Simulation summary

[r²SCAN] intermetallic Ba₂Au₅Ga₃ in Ibam, No. 72: bulk resistivity times mean free path along the axis where the product is largest = 29.2 ×10⁻¹⁶ Ω m²